Simulation summary

At the HSE06 hybrid DFT level, orthorhombic Cr3C2 [No. 63] (+3% (001) biaxial strain, out-of-plane dimension fixed) shows a DOS within ~0.2 eV of EF of 0.446 states/eV per atom, an E_strain of 36.71 meV atom⁻¹ and an avg. in-plane stress (+ = tension) of 21.04 GPa.

According to r2SCAN meta-GGA, tetragonal Zr2MoC2 [No. 127] has a DOS within ~0.2 eV of EF of 0.247 states/eV per atom.